Simulation summary

We ran r2SCAN with spin–orbit coupling on Cr3RuRh4 (space group No. 139) and found that its m_L(Ru) with spins along the c direction is 0.063 μ_B, its m_L(Rh) with spins along the c direction is 0.017 μ_B, its Ru orbital moment for magnetization along the a axis is 0.060 μ_B and its Rh orbital moment for magnetization along the a axis is 0.021 μ_B.

When CoPd4Pt (space group No. 12) is calculated with r2SCAN with spin–orbit coupling, the orbital moment μ_L of Pt for b-axis magnetisation is 0.140 μ_B, the Co orbital magnetic moment (spin quantization axis along [0.13 0 1]) is 0.083 μ_B and the Pt orbital magnetic moment (spin quantization axis along [0.13 0 1]) is 0.168 μ_B.

When ZrCo5B2 (space group Immm) is calculated with r2SCAN with spin–orbit coupling, the m_L(Zr) with spins along the c direction is -0.010 μ_B and the Zr orbital moment for magnetization along the a axis is -0.012 μ_B.

We ran r2SCAN with spin–orbit coupling on VFeIrGa (space group No. 216) and found that its m_L(Fe) with spins along the c direction is 0.043 μ_B, its m_L(Ir) with spins along the c direction is 0.025 μ_B and its Fe orbital moment for magnetization along the a axis is 0.030 μ_B.

When Ba3MnS5 (space group No. 140) is calculated with r2SCAN with spin–orbit coupling, the m_L(Mn) with spins along the c direction is 0.009 μ_B and the Mn orbital moment for magnetization along the a axis is -0.002 μ_B.

When Pd2PtAg (space group No. 160) is calculated with r2SCAN with spin–orbit coupling, the m_L(Pt) with spins along the c direction is 0.053 μ_B and the Pt orbital moment for magnetization along the a axis is 0.109 μ_B.

When ScMnRu (space group No. 74) is calculated with r2SCAN with spin–orbit coupling, the orbital moment μ_L of Mn for b-axis magnetisation is 0.011 μ_B and the m_L(Mn) with spins along the c direction is 0.007 μ_B.

We ran r2SCAN with spin–orbit coupling on Hf6FeSi2 (space group P-62m) and found that its m_L(Fe) with spins along the c direction is 0.041 μ_B.

When FePd2Pt (space group No. 11) is calculated with r2SCAN with spin–orbit coupling, the Fe orbital magnetic moment (spin quantization axis along [1 0 0.35]) is 0.072 μ_B, the Pt orbital magnetic moment (spin quantization axis along [1 0 0.35]) is 0.118 μ_B, the orbital moment μ_L of Fe for b-axis magnetisation is 0.067 μ_B and the orbital moment μ_L of Pt for b-axis magnetisation is 0.122 μ_B.

We ran r2SCAN with spin–orbit coupling on ζ-Fe2C and found that its m_L(Fe) with spins along the c direction is 0.044 μ_B and its orbital moment μ_L of Fe for b-axis magnetisation is 0.040 μ_B.

We ran r2SCAN with spin–orbit coupling on BiCrO3 (space group No. 14) and found that its Cr orbital magnetic moment (spin quantization axis along [1 0 0.35]) is -0.031 μ_B.

We ran r2SCAN with spin–orbit coupling on TlPbCrCl6 (space group No. 149) and found that its Cr orbital magnetic moment (spin quantization axis along [0 0.09 1]) is -0.021 μ_B and its Cr orbital magnetic moment (spin quantization axis along [0 1 −0.11]) is -0.021 μ_B.

When brownmillerite-type Ca2FeGaO5 is calculated with r2SCAN with spin–orbit coupling, the orbital moment μ_L of Fe for b-axis magnetisation is 0.017 μ_B and the m_L(Fe) with spins along the c direction is 0.016 μ_B.

When NiRh4CuGa2 (space group No. 123) is calculated with r2SCAN with spin–orbit coupling, the m_L(Rh) with spins along the c direction is 0.020 μ_B and the Rh orbital moment for magnetization along the a axis is 0.021 μ_B.

We ran r2SCAN with spin–orbit coupling on MoMnRh2 (space group No. 139) and found that its m_L(Mo) with spins along the c direction is -0.004 μ_B, its m_L(Mn) with spins along the c direction is 0.019 μ_B, its Mo orbital moment for magnetization along the a axis is -0.002 μ_B and its Mn orbital moment for magnetization along the a axis is 0.014 μ_B.

When Ti3FeCo4 (space group P4/mmm) is calculated with r2SCAN with spin–orbit coupling, the m_L(Fe) with spins along the c direction is 0.051 μ_B and the Fe orbital moment for magnetization along the a axis is 0.052 μ_B.

We ran r2SCAN with spin–orbit coupling on LuNi5 (space group No. 191) and found that its m_L(Lu) with spins along the c direction is -0.009 μ_B and its Lu orbital moment for magnetization along the a axis is -0.009 μ_B.

We ran r2SCAN with spin–orbit coupling on CaMnB4 (space group No. 55) and found that its Mn orbital moment for magnetization along the a axis is -0.003 μ_B and its orbital moment μ_L of Mn for b-axis magnetisation is -0.003 μ_B.

When Y2MnCo3Ge4 (space group P-4m2) is calculated with r2SCAN with spin–orbit coupling, the m_L(Mn) with spins along the c direction is 0.022 μ_B and the Mn orbital moment for magnetization along the a axis is 0.017 μ_B.

We ran r2SCAN with spin–orbit coupling on CrPt2Au (space group No. 123) and found that its m_L(Cr) with spins along the c direction is 0.063 μ_B.

We ran r2SCAN with spin–orbit coupling on NiPt3 (space group C2/m) and found that its Ni orbital magnetic moment (spin quantization axis along [0.90 0 1]) is 0.021 μ_B and its orbital moment μ_L of Ni for b-axis magnetisation is 0.007 μ_B.

We ran r2SCAN with spin–orbit coupling on Mn3Co4Sb (space group No. 139) and found that its m_L(Co) with spins along the c direction is 0.030 μ_B, its m_L(Sb) with spins along the c direction is 0.005 μ_B and its Sb orbital moment for magnetization along the a axis is 0.005 μ_B.

We ran r2SCAN with spin–orbit coupling on RbMnAsCl6 (space group No. 149) and found that its Mn orbital magnetic moment (spin quantization axis along [−0.03 0 1]) is 0.005 μ_B and its Mn orbital magnetic moment (spin quantization axis along [1 0 0.02]) is 0.005 μ_B.

We ran r2SCAN with spin–orbit coupling on RaMnSbF (space group P4/nmm) and found that its m_L(Mn) with spins along the c direction is 0.033 μ_B and its Mn orbital moment for magnetization along the a axis is 0.023 μ_B.

We ran r2SCAN with spin–orbit coupling on LaFe12B6 (space group No. 166) and found that its m_L(La) with spins along the c direction is -0.012 μ_B, its m_L(B) with spins along the c direction is -0.002 μ_B, its La orbital moment for magnetization along the a axis is -0.019 μ_B and its B orbital moment for magnetization along the a axis is -0.003 μ_B.

When CrCoNi3 (space group No. 11) is calculated with r2SCAN with spin–orbit coupling, the Co orbital magnetic moment (spin quantization axis along [1 0 0.07]) is 0.078 μ_B.

When LuFe2B2 (space group No. 139) is calculated with r2SCAN with spin–orbit coupling, the m_L(Lu) with spins along the c direction is 0.010 μ_B, the m_L(B) with spins along the c direction is -0.004 μ_B and the Lu orbital moment for magnetization along the a axis is -0.006 μ_B.

We ran r2SCAN with spin–orbit coupling on Ni2RhGa (space group No. 123) and found that its Rh orbital moment for magnetization along the a axis is 0.007 μ_B.

When Gd2Zr2O7 (space group No. 12) is calculated with r2SCAN with spin–orbit coupling, the Gd orbital magnetic moment (spin quantization axis along [0.10 0 1]) is 0.015 μ_B and the orbital moment μ_L of Gd for b-axis magnetisation is 0.015 μ_B.

When Cr3Si (space group No. 223) is calculated with r2SCAN with spin–orbit coupling, the Cr orbital moment for magnetization along [110] is -0.001 μ_B.

When SrFe2As2 (space group No. 139) is calculated with r2SCAN with spin–orbit coupling, the Fe orbital moment for magnetization along [1 −1 0] is 0.068 μ_B and the m_L(Fe) with spins along the c direction is 0.066 μ_B.

When MnAg3Au4 (space group No. 139) is calculated with r2SCAN with spin–orbit coupling, the m_L(Mn) with spins along the c direction is 0.008 μ_B and the Mn orbital moment for magnetization along the a axis is -0.002 μ_B.